Relaxed structures from a DFT study of the reaction Ru(C6H6)(chd)* → Ru(C6H6)* + chd* on Ru(10-15) precovered with 5.9 O per nm²

They can include metastable forms and reference structures, such as a clean host or a free molecule. Learned potentials proposed many of the starting structures, and made any amorphous part.

A slab (O10Ru100), relaxed in rev-vdW-DF2 with the first 50 atoms held:
110
Lattice="14.2115 0 0 -6.4626 11.9131 0 0 0 25" pbc="T T F"
Ru 7.378 0.919 6
Ru 6.086 3.301 6
Ru 4.793 5.684 6
Ru 3.501 8.067 6
Ru 2.208 10.449 6
Ru 0.273 0.148 6.134
Ru -1.02 2.53 6.134
Ru -2.312 4.913 6.134
Ru -3.605 7.296 6.134
Ru -4.897 9.678 6.134
Ru 4.793 1.058 6.803
Ru 3.501 3.441 6.803
Ru 2.208 5.824 6.803
Ru 0.916 8.206 6.803
Ru -0.377 10.589 6.803
Ru 11.899 0.287 6.937
Ru 10.607 2.67 6.937
Ru 9.314 5.053 6.937
Ru 8.022 7.435 6.937
Ru 6.729 9.818 6.937
Ru 2.208 1.198 7.607
Ru 0.916 3.581 7.607
Ru -0.377 5.963 7.607
Ru -1.669 8.346 7.607
Ru -2.962 10.729 7.607
Ru 9.314 0.427 7.741
Ru 8.022 2.81 7.741
Ru 6.729 5.192 7.741
Ru 5.437 7.575 7.741
Ru 4.144 9.957 7.741
Ru -0.377 1.338 8.411
Ru -1.669 3.72 8.411
Ru -2.962 6.103 8.411
Ru -4.254 8.485 8.411
Ru -5.547 10.868 8.411
Ru 6.729 0.567 8.544
Ru 5.437 2.949 8.544
Ru 4.144 5.332 8.544
Ru 2.852 7.714 8.544
Ru 1.559 10.097 8.544
Ru 11.25 1.477 9.214
Ru 9.957 3.86 9.214
Ru 8.665 6.242 9.214
Ru 7.372 8.625 9.214
Ru 6.08 11.008 9.214
Ru 4.144 0.706 9.348
Ru 2.852 3.089 9.348
Ru 1.559 5.471 9.348
Ru 0.267 7.854 9.348
Ru -1.026 10.237 9.348
Ru 8.683 1.614 10.024
Ru 7.38 4.005 10.022
Ru 6.082 6.386 10.008
Ru 4.799 8.782 10.025
Ru 3.477 11.136 9.986
Ru 1.571 0.853 10.14
Ru 0.275 3.235 10.136
Ru -1.013 5.612 10.114
Ru -2.318 8.003 10.12
Ru -3.593 10.369 10.138
Ru 6.078 1.761 10.793
Ru 4.791 4.144 10.791
Ru 3.496 6.52 10.793
Ru 2.202 8.906 10.812
Ru 0.908 11.286 10.81
Ru 13.196 0.992 10.936
Ru 11.866 3.344 10.928
Ru 10.595 5.741 10.922
Ru 9.291 8.121 10.921
Ru 7.986 10.515 10.937
Ru 3.478 1.885 11.622
Ru 2.177 4.271 11.625
Ru 0.891 6.645 11.625
Ru -0.408 9.036 11.617
Ru -1.706 11.409 11.633
Ru 9.281 3.5 11.743
Ru 7.987 5.869 11.74
Ru 10.603 1.173 11.782
Ru 6.705 8.262 11.755
Ru 5.465 10.629 11.783
Ru -1.66 6.807 12.284
Ru 0.992 2.087 12.367
Ru -0.368 4.477 12.357
Ru -2.908 9.169 12.36
Ru -4.198 11.585 12.364
Ru 7.953 1.288 12.47
Ru 6.706 3.638 12.467
Ru 5.414 6.025 12.465
Ru 4.12 8.349 12.473
Ru 2.765 10.752 12.528
Ru 11.208 4.638 13.119
Ru 9.972 6.832 13.116
Ru 8.657 9.335 13.14
Ru 12.589 2.23 13.156
O 4.392 11.638 13.182
Ru 7.438 11.723 13.153
Ru 5.474 1.436 13.341
Ru 4.19 3.814 13.336
Ru 2.894 6.184 13.339
Ru 1.597 8.575 13.349
Ru 0.305 10.964 13.349
O 0.038 1.577 14.031
O -1.367 4.041 14.037
O -3.889 8.553 13.992
O -5.115 11.056 14.054
O 6.032 0.188 14.692
O 4.736 2.57 14.688
O 3.426 4.942 14.686
O 2.121 7.316 14.684
O 0.839 9.705 14.694
